When 2H-CuAlO2 (space group P63/mmc) is calculated with DFT-r2SCAN, the in-plane (ab) electron effective mass is 1.4 m_e and the m$_{e}$* along c is 0.40 m_e.